Computed values

## orthorhombic Ge₃Se₄(310) surface (space group P2₁2₁2₁)
r2SCAN+rVV10 results
γ_surf: 0.24 J m⁻²

## KAu2Zn2 (space group I4/mmm), (105) surface
r2SCAN+rVV10 results
γ_surf: 0.74 J m⁻²

## RbAgSe4 (space group P212121), (011) surface
r2SCAN+rVV10 results
γ_surf: 0.27 J m⁻²

## hexagonal CoMn₃Nb₂(112̄0) surface (space group P6₃/mmc)
r²SCAN results
γ_surf: 2.37 J m⁻²